DFT results

Task: estimate the GGA-PBEsol result for ordered Ta0.5Nb0.5B (#38) (+3% uniaxial strain along [100]).
Answer: near-Fermi-level density of states (DOS, window half-width ≈ 0.2 eV) 0.213 states/eV per atom, energy difference ΔE with respect to the unstrained lattice 14.19 meV/atom and uniaxial stress (tension positive) 13.74 GPa

Task: estimate the GGA-PBEsol result for Co3In2S2 (#166) (+1.5% shear strain between [0001] and [11-20]).
Answer: near-Fermi-level density of states (DOS, window half-width ≈ 0.2 eV) 0.718 states/eV per atom, energy difference ΔE with respect to the unstrained lattice 0.534 meV/atom and shear stress τ 0.762 GPa

Task: estimate the LAK result for HfPtTe4 (#10).
Answer: near-Fermi-level density of states (DOS, window half-width ≈ 0.2 eV) 0.208 states/eV per atom

Task: estimate the rSCAN result for Ni3Te2 (#11).
Answer: near-Fermi-level density of states (DOS, window half-width ≈ 0.2 eV) 0.759 states/eV per atom

Q: What does GGA-PBE give for bcc W?
A: The near-Fermi-level density of states (DOS, window half-width ≈ 0.2 eV) is 0.459 states/eV per atom, the mean magnitude of the group velocity on the Fermi surface is 8.012 10⁵ m/s, the G_H is 150.1 GPa, the Young's modulus (Voigt–Reuss–Hill average) is 386.7 GPa, the C11 is 514.5 GPa and the C12 is 199.5 GPa.
In experiments on W (Im-3m), the shear modulus is 160.6 GPa (bcc), the Young's modulus is 407 GPa (bcc, 293 K), the C11 is 523.27 GPa (bcc, single crystal, 300 K) and the C12 is 198 GPa (cubic, single crystal, 293 K).

Task: estimate the GGA-PBEsol result for ZrZn2Al (#123) (on the lattice of ZrZn2Ga).
Answer: near-Fermi-level density of states (DOS, window half-width ≈ 0.2 eV) 0.319 states/eV per atom, mean magnitude of the group velocity on the Fermi surface 6.131 10⁵ m/s, G_H 76.65 GPa, Young's modulus (Voigt–Reuss–Hill average) 188.5 GPa, C11 200.6 GPa and C12 86.64 GPa

Task: estimate the GGA-PBEsol result for PdPtSn2 (#31) (on the lattice of PdNiSn2).
Answer: near-Fermi-level density of states (DOS, window half-width ≈ 0.2 eV) 0.225 states/eV per atom

Q: What does GGA-PBE give for hexagonal MnSb (remark: not the ground state)?
A: The near-Fermi-level density of states (DOS, window half-width ≈ 0.2 eV) is 0.980 states/eV per atom, the mean magnitude of the group velocity on the Fermi surface is 3.583 10⁵ m/s, the largest local spin magnetic moment μ_spin is 3.116 μ_B, the ħω_p (directional average) is 4.681 eV, the in-plane Drude plasma frequency is 4.765 eV and the intraband plasma frequency ω_p (E ∥ c) is 4.509 eV.
As measured, it has an ordered moment of 3.3 μB (powder, for Mn, 293 K, form factor extrapolated to H = 0, neutron diffraction).